When B1 NZr (-0.8% isotropic strain within the (111) plane) is calculated with DFT (PBEsol), the softest optical mode frequency at q = 0 (negative if unstable) is 506.2 cm^-1. We ran DFT (r2SCAN) on ordered LiTaSe₀.₅S₁.₅ (P3m1) ([1-100] axis strained uniaxially by -1.5%) and found that its softest optical mode frequency at q = 0 (negative if unstable) is 44.13 cm^-1, its mean high-frequency relative permittivity is 11.09 and its static refractive index n(0) averaged over directions is 3.331.